First-principles data

Within RPBE on rescaled rev-vdW-DF2 geometries, substitutional Hf on the Si site 4.6 Å below the Si/Ti-terminated C54-TiSi2(131) surface (indexed with a < b < c) (remark: the same calculation in rev-vdW-DF2 missed its lab check on pure metals) is found to have an E_sub (Hf replacing Si, solid Hf and Si as references) of 1.25 eV. Within binary-encounter-Bethe (BEB) theory on Hartree-Fock orbitals with an ωB97M-V threshold, gaseous Fe(OH)2 (name: dihydroxoiron) (remark: not checked against measurements) is found to have a Maxwell-averaged electron ionisation rate coefficient ⟨σv⟩ at Te = 2 eV of 8.5e-17 m³/s, a Maxwell-averaged electron ionisation rate coefficient ⟨σv⟩ at Te = 3 eV of 8.5e-16 m³/s, a Maxwell-averaged electron ionisation rate coefficient ⟨σv⟩ at Te = 5 eV of 6.5e-15 m³/s and a Maxwell-averaged electron ionisation rate coefficient ⟨σv⟩ at Te = 10 eV of 3.8e-14 m³/s. Within r2SCAN, an O atom (bonded to 3 In and 1 Zn; 3.06 Å from the defect) at interstitial H (charge -1; as H on metal; nearest metals In at 1.8 Å, In at 1.9 Å, In at 3.0 Å, In at 3.5 Å and Zn at 3.6 Å) in amorphous ternary oxide containing indium and zinc in a mole ratio of 5 to 1 (remark: such values missed their lab check; a learned potential made the glass; usually not the lowest form at this charge) is found to have a ¹⁷O quadrupolar coupling constant C_Q of 1.76 MHz and a ηQ of 0.71. Ag incorporated on the In sublattice (Ag_In) in zincblende InP (F-43m, no. 216) (net charge -2 e) was studied in r2SCAN (remark: such values missed their lab check, which had only other elements; one k-point can split like atoms by about 0.3 eV), where its ΔEB(P 2p) relative to the perfect crystal (initial state, mean of 4 atoms 2.5 Å from the defect centre) equals -0.84 eV and its ΔEB(In 3d) relative to the perfect crystal (initial state, mean of 12 atoms 4.1 Å from the defect centre) equals -0.58 eV.